{"formula": "ordered Si0.25Ge0.75S2", "sg": "C2", "xc": "PBE", "hole mass (harmonic mean over directions) [m_e]": 0.872}
{"formula": "ordered WS1.5Se0.5", "sg": "Cm", "case": "under 1 GPa", "xc": "PBE+D3(BJ)", "hole mass (harmonic mean over directions) [m_e]": 0.643}
{"formula": "Cs2PbSnCl6", "sg": "P4/m", "case": "uniaxially strained by -2% along [110]", "xc": "PBE", "hole mass (harmonic mean over directions) [m_e]": 0.225, "energy relative to the unstrained cell [meV/atom]": 1.524, "uniaxial stress, positive in tension [GPa]": -0.674}
{"formula": "TiSi4C5", "sg": "R3m", "case": "+1% biaxial strain in the (0001) plane", "xc": "PBEsol", "hole mass (harmonic mean over directions) [m_e]": 0.796, "energy relative to the unstrained cell [meV/atom]": 3.402, "mean in-plane stress, positive in tension [GPa]": 4.977}
{"formula": "HfGeSi4N8", "sg": "Pm", "xc": "GFN1-xTB (tight binding)", "remark": "doubtful", "hole mass (harmonic mean over directions) [m_e]": 2.459}
{"formula": "GaY2N3", "sg": "P3m1", "xc": "r2SCAN+rVV10", "hole mass (harmonic mean over directions) [m_e]": 2.304}
{"formula": "Li2TaAsO6", "sg": "R3", "case": "-1.2% (0001) biaxial strain", "xc": "PBE", "remark": "doubtful", "hole mass (harmonic mean over directions) [m_e]": 2.148}
{"formula": "ordered SrZr0.5Ti0.5O3", "sg": "P4/mbm", "xc": "PBE", "remark": "doubtful", "hole mass (harmonic mean over directions) [m_e]": 1.799}
{"formula": "ordered In0.5Ga0.5S0.5Se0.5", "sg": "Pm", "case": "uniaxially strained by +0.75% along [100]", "xc": "LDA", "hole mass (harmonic mean over directions) [m_e]": 0.153}
{"formula": "LaBiAl2O6", "sg": "I-42m", "xc": "PBE", "remark": "doubtful", "hole mass (harmonic mean over directions) [m_e]": 1.401}
{"formula": "Cd5HgS6", "sg": "P3m1", "xc": "PBEsol", "hole mass (harmonic mean over directions) [m_e]": 0.283}
{"formula": "HgPbSSe", "sg": "P3m1", "xc": "AM05", "hole mass (harmonic mean over directions) [m_e]": 0.731}